Crystal; Functional; Remark; E_seg relative to the most stable bulk Cu site (negative = bound) [eV]
Al diffusion along the Σ9 (114)[11̄0] STGB in fcc Cu; r²SCAN; this method missed its lab check; -0.09